## Ga7P3Sb4 [Cm], boron substituting for gallium (site 1 of 7), site fraction 1/21
HSE06 results
remark: doubtful: it includes the strain energy of another functional's geometry
ΔE_sub: 1.17 eV

## NaSe [P6_3/mmc]
PBEsol results
single-crystal elastic constant C44: 11.25 GPa
Poisson's ratio νH in the Hill approximation: 0.296
polycrystalline longitudinal sound velocity: 3.450 km/s
aggregate shear-wave velocity VS: 1.857 km/s
θD from the mean sound velocity: 212.1 K

## ScAlN2 [Pmc2_1], mercury substituting for aluminum, site fraction 1/8
PBEsol results
ΔE_sub: 5.73 eV

## AuBi [P6_3/mmc]
HSEsol results
calculated energy gap: 0.00 eV

## LaFAt2 [R3m]
rVV10 results
formation enthalpy: -2.47 eV atom⁻¹

## Cu3SbSe4 [Pmn2_1], neutral antimony-site vacancy, 32-atom supercell
r²SCAN+SOC results
density of electronic states g(E) within roughly 0.4 eV on either side of the Fermi level: 0.576 states/eV per atom

## ZrTi2GeO8 [Cm], neutral Ti interstitial, 36-atom cell, from the pure elements
PBEsol results
formation enthalpy: 0.36 eV

## CaLa3Pt2 [Pmc2_1], (110) slab, film 13.0 angstroms in thickness
PBEsol results
calculated energy gap: 0.00 eV

## CaGaAsO [P6_3mc]
r²SCAN+D3(BJ) results
hole effective mass mh* harmonically averaged over directions: 0.233 m₀

## Y5Sc4Rh4 [I4/m], (110) slab, film 8.3 angstroms in thickness
HSE06 results
density of electronic states g(E) within roughly 0.2 eV on either side of the Fermi level: 0.821 states/eV per atom

## SrPtZn [Pnma], (010) surface, 4.4 Å film
r²SCAN+SOC results
density of electronic states g(E) within roughly 0.2 eV on either side of the Fermi level: 0.237 states/eV per atom

## V2Te3 [R-3]
HISS results
remark: not the ground state
calculated energy gap: 0.00 eV

## SrCaAu3Ag [C2]
PET-OMat-S (machine-learned potential) results
maximum zone-centre vibrational frequency of the computational cell: 172.1 cm-1

## La4Ni5PtMn2Si8 [I-42m]
PBEsol+DMFT results
highest long-lived on-site d-electron moment in the paramagnetic (PM) phase: 2.831 μ_B
maximum instantaneous local moment of a d shell: 3.174 μ_B

## La2AuGe [P21/m]
HSE06 results
density of electronic states g(E) within roughly 0.4 eV on either side of the Fermi level: 0.774 states/eV per atom

## Y2ScZr3N6 [C2/m], (010) slab, film 9.8 angstroms in thickness
PET-OMat-S (machine-learned potential) results
surface energy per unit area: 2.00 J/m2

## CsPbBr3 [R-3c], bismuth substituting for lead, site fraction 1/6
LDA results
remark: doubtful: it includes the strain energy of another functional's geometry
ΔE_sub: 1.63 eV

## Ti3Nb2Al2 [R-3m], (0001) slab, film 13.3 angstroms in thickness
r²SCAN results
work function: 3.07 eV

## Ta3MoSi2 [Fmm2], (110) surface, 6.5 Å film
r²SCAN+SOC results
density of electronic states g(E) within roughly 0.2 eV on either side of the Fermi level: 0.570 states/eV per atom

## Ag3Hg2In3Se8 [P-4]
PET-MAD-S 1.6 (machine-learned potential) results
formation enthalpy: -0.46 eV atom⁻¹

## HgZnSe2 [P-4m2], aluminum substituting for zinc, site fraction 1/8
r²SCAN results
calculated maximum gap around the Fermi energy: 0.358 eV
calculated highest occupied to lowest unoccupied eigenvalue gap: 0.000 eV

## SrLa2Rh9 [R-3m], neutral La vacancy, 36-atom cell
r²SCAN+D3(BJ)-ATM+SOC results
density of electronic states g(E) within roughly 0.4 eV on either side of the Fermi level: 1.111 states/eV per atom

## SrMg2SnSi [I4mm]
PBEsol results
density of electronic states g(E) within roughly 0.2 eV on either side of the Fermi level: 0.371 states/eV per atom
arithmetic mean of the Voigt and Reuss shear moduli: 24.42 GPa
VRH Young's modulus: 62.50 GPa
single-crystal elastic constant C11: 84.20 GPa
single-crystal elastic constant C12: 21.43 GPa
single-crystal elastic constant C13: 32.28 GPa

## RbLi2F3 [I4/mmm], (100) slab, film 3.8 angstroms in thickness
r²SCAN results
electron affinity (EA): 0.60 eV